[r2SCAN] Al₄Ni₃Pt (space group R3), Ga_Al (next to 6 Al, 6 Ni and 1 Pt), with 25% gallium (remark: doubtful): density of electronic states g(E) within roughly 0.4 eV on either side of the Fermi level = 0.251 states/eV per atom
[GFN1-xTB (tight binding)] GaAl₃P₃As (space group Cm): maximum zone-centre vibrational frequency of the computational cell = 396.1 cm⁻¹
[PBE] Fe2Ni3, (100) film, about 7 Å thick ({211} on the underlying cubic axes), with Co for the outermost Ni: density of electronic states g(E) within roughly 0.2 eV on either side of the Fermi level = 1.077 states/eV per atom, electron spin polarization in an energy window around EF = -69.80 %, maximum local spin moment = 2.795 μB
[PBE] TiGeO4 (space group Cmmm), (010) surface, 13.0 Å film: surface energy per unit area = 0.72 J/m²